First-principles data

compound  space group  case  functional  result
NiCp2 adsorbed on bare monoclinic ZrO2(-111)  -  intact molecule, surface coverage 0.75 nm^-2  r2SCAN+rVV10  shortest bond from adsorbate C to surface Zr 2.99 Å; largest change in Ni-C bond length on adsorption -0.018 Å
Ca-Nb co-doped h-BN-like GaN (33.3% Ca, 16.7% Nb of cation sites), constrained to be planar  -  zero stress, one Ga<sub>24</sub>Ca<sub>16</sub>Nb<sub>8</sub>N<sub>48</sub> special quasirandom structure (SQS)  r2SCAN+rVV10  mean Bader charge of Ga 1.61 e; mean Bader charge of Nb 2.36 e; mean Bader charge of Ca 1.44 e; mean Bader charge of N -1.68 e
monoclinic hafnium oxide  -  pair made of tungsten at the hafnium position and lutetium at the hafnium position, charge 0, spin 1/2, about C1 symmetry, nucleus: W with 7 O at 1.92 to 2.22 Å, part of the defect and with the most spin  r2SCAN on HSE06 geometries  net spin on the atom (in its Voronoi cell) 0.741 electrons
ZnO (zinc oxide)  P6<sub>3</sub>mc, no. 186  B4 structure, uniaxial strain ε<sub>zz</sub> with z ⊥ (0001), ε<sub>xx</sub> = ε<sub>yy</sub> = 0  DFT-r2SCAN  volume change (at 15% tensile strain) 15.0 %; volume change (at 18% tensile strain) 18.0 %